{"compound": "Mn6Ni16Si7", "space_group": "Fm-3m", "method": "r2SCAN", "spectrally averaged (400–700 nm) volume-normalised absorption of a small nanosphere in water [μm² per μm³]": 15.7}
{"compound": "gallium orthoniobate", "space_group": "C2/m", "method": "r2SCAN", "calculated direct gap Eg^dir [eV]": 4.31}
{"compound": "BiTe2Se6", "space_group": "C2/m", "method": "vdW-DF-cx", "volume per atom [Å3/atom]": 26.9}
{"compound": "olivine-type Mg2GeSe4", "method": "HSE06", "calculated direct gap Eg^dir [eV]": 2.54, "measured": "band gap 2.02 eV (orthorhombic, single crystal)"}
{"compound": "Mg2SnGeN4", "space_group": "Pmn21", "method": "r2SCANh", "optical dielectric constant": 4.86, "frequency of the lowest Γ-point optical mode [1/cm]": 109, "highest Γ-point phonon frequency including LO–TO splitting [1/cm]": 791}
{"compound": "Cu2ZrSe2S", "space_group": "C2/m", "method": "strained cells' levels (r2SCAN, without spin-orbit coupling)", "electron DP constant [eV]": 1.4}
{"compound": "CuInP2Se6", "space_group": "R-3", "method": "r2SCAN+rVV10", "calculated direct gap Eg^dir [eV]": 1.07}
{"compound": "Zn3BeS4", "space_group": "I-42m", "method": "HSE06", "calculated electronic band gap [eV]": 4.01}
{"compound": "digallium pentatelluride", "space_group": "C2/m", "method": "r2SCAN with independent particles and HSE06's gap, where absorption reaches 1 per μm", "remark": "by direct transitions alone, 0.50 eV above the indirect gap", "photon energy at which the absorption coefficient reaches 1 μm⁻¹ [eV]": 1.19}
{"compound": "RaTiO3", "space_group": "Amm2", "method": "r2SCAN", "E_form [eV atom⁻¹]": -3.29}
{"compound": "Ra4Ag2O7", "space_group": "P21/c", "method": "r2SCAN+U", "calculated electronic band gap [eV]": 1.19}
{"compound": "AgCu2SbS4", "space_group": "I-42m", "method": "r2SCAN+rVV10", "E_form [eV atom⁻¹]": -0.26}
{"compound": "Ca4CoO6", "space_group": "R-3c", "method": "r2SCAN+U", "incompressibility [GPa]": 124}
{"compound": "Ga4V2O9", "space_group": "C2/m", "system": "temperature: 300", "method": "Boltzmann equation in r2SCAN+U", "remark": "without scattering by spins", "κl,avg at T = 300 K from r²SCAN+U [W m-1 K-1]": 14.46, "smallest principal value of the lattice thermal conductivity tensor at 300 K from the Boltzmann transport equation with r²SCAN+U [W m-1 K-1]": 11.96, "lattice thermal conductivity anisotropy κ_max/κ_min at 300 K (r2SCAN+U, BTE)": 1.56}
{"compound": "HfNi5", "space_group": "F-43m", "method": "r2SCAN, at 300 K with vibrations", "vibrationally corrected r²SCAN volume at 300 K [Å3/atom]": 12.21}
{"compound": "gadolinium orthovanadate", "space_group": "I41/a", "method": "HSE06", "calculated electronic band gap [eV]": 4.46}